| Crystal | Space group | Theory | Remark | Result |
|---|---|---|---|---|
| Mg2Zn | P6222 | r2SCAN | - | plasma frequency ω_p 5.30 eV; rms Fermi velocity ⟨v_F²⟩^(1/2) 7.31 ×10⁵ m/s; electrical resistivity times electron MFP 13.9 ×10⁻¹⁶ Ω m²; lowest plasma frequency ω_p 4.78 eV; largest principal value of ω_p 5.54 eV; ρ_0λ along the best axis 13.0 ×10⁻¹⁶ Ω m² |
| Li2NiCo(PO4)2 | P21/m, no. 11 | HSE06 | - | computed VBM–CBM gap 4.61 eV |
| LaIn2Bi2 | Cmcm, no. 63 | r2SCAN+rVV10 | - | ρ × λ (worst axis) 62.7 ×10⁻¹⁶ Ω m² |
| BiCdNpO6 | P-31c | r2SCAN | - | E_g (r2SCAN, no SOC) 0.54 eV |
| La2Zn5Al3 | Ibam, no. 72 | r2SCAN | - | per-atom electron population of the occupied La(5d) states 2.6; barycentre of the filled part of the La 5d band referenced to the Fermi energy -1.94 eV; per-atom electron population of the occupied La(4f) states 0.1; barycentre of the filled part of the La 4f band referenced to the Fermi energy -1.49 eV; per-atom electron population of the occupied Zn(3d) states 9.9; barycentre of the filled part of the Zn 3d band referenced to the Fermi energy -7.40 eV |
| Hf6MnSb2 | P-62m, no. 189 | r2SCAN | - | Mn spin moment magnitude (with SOC) 2.66 μB |
| Y3MnNi8 | R3m, no. 160 | r2SCAN | - | volume dependence of the magnetic moment, ∂ln m/∂ln V 0.72; incompressibility K 134 GPa |
| Na3Sn2ClF6 | R-3c, no. 167 | r2SCAN | - | G-modulus 11.6 GPa; elastic modulus 29.7 GPa; Poisson's ratio 0.29; ρ 3.73 g/cm^3; incompressibility K 22.7 GPa; universal anisotropy index (5G_V/G_R + K_V/K_R − 6) 0.17 |
| NbV4Mo | F-43m, no. 216 | r2SCAN | - | G-modulus 74.0 GPa; elastic modulus 199 GPa; Poisson's ratio 0.34; ρ 7.43 g/cm^3; incompressibility K 213 GPa; universal anisotropy index (5G_V/G_R + K_V/K_R − 6) 0.00 |
| La2Cu3Ga | Pmm2, no. 25 | r2SCAN | - | unscreened intraband plasma energy 3.78 eV; minimum unscreened ħω_p over polarizations 3.01 eV; lowest plasmon excitation energy 12.19 eV; plasmonic FOM (−Re ε/Im ε) at 633 nm 1.0; solar-weighted absorptance of an optically thick sample 34 %; visible transmittance T_vis at a film thickness of 10 nm 41 % |
| Ra3Sc2AmO9 | P-3m1, no. 164 | r2SCAN | - | per-atom electron population of the occupied O(2p) states 5.0; DOS-weighted average of E − E_VBM over occupied O 2p states -2.04 eV |
| Ba2CuAu | Pmc21, no. 26 | r2SCAN | - | ρ × λ (worst axis) 35.3 ×10⁻¹⁶ Ω m² |
| Ti3InO | Pm-3m | r2SCAN | - | absorptive part of the interband relative permittivity at 0.5 eV 32; absorptive part of the interband relative permittivity at 0.75 eV 23; absorptive part of the interband relative permittivity at 1 eV 20; absorptive part of the interband relative permittivity at 1.25 eV 21; absorptive part of the interband relative permittivity at 1.5 eV 20; absorptive part of the interband relative permittivity at 2 eV 24 |
| ordered BaIn0.5Ga3.5 | P-4m2, no. 115 | r2SCAN | - | L* 81; a* 1; b* value -4; CIE 1976 a,b chroma 5 |
| LaHfTaN3 | P21/m, no. 11 | r2SCAN | - | per-atom electron population of the occupied Ta(5d) states 3.2; barycentre of the filled part of the Ta 5d band referenced to the Fermi energy -3.49 eV; per-atom electron population of the occupied N(2p) states 4.0; barycentre of the filled part of the N 2p band referenced to the Fermi energy -4.43 eV |
| Pr2NiO4 | Cmce, no. 64 | HSE06 | 4f moments left out | magnitude of the largest Ni magnetic moment within atomic spheres 1.63 μB |